- InN<sub>3</sub>ScY (I4mm): GGA-PBE lattice constant a 3.337 angstrom, lattice constant c 14.14 angstrom, crystallographic density D<sub>x</sub> 6.132 g/cm^3, average nearest-neighbor distance 2.272 angstrom, minimum interatomic distance 2.227 angstrom
- Au<sub>3</sub>Cu (P4/mmm), (110) slab, thickness t = 4.1 Å: GGA-PBEsol average nearest-neighbor distance 2.663 angstrom, slab thickness between the outermost nuclei 2.030 angstrom, minimum interatomic distance 2.603 angstrom
- HfN (P6<sub>3</sub>mc), (11-20) slab, thickness t = 5.2 Å: rev-vdW-DF2 density of states within about 0.2 eV of the Fermi energy 0.473 states/eV per atom
- ordered GeS<sub>0.5</sub>Se<sub>0.5</sub>, Sb<sub>S</sub> center (site 1 of 2) in a sheet, x_Sb = 12.5%: LDA (remark: doubtful) total magnetic moment per cell 0.377 μ_B, maximum spin magnetic moment on a single atom 0.096 μ_B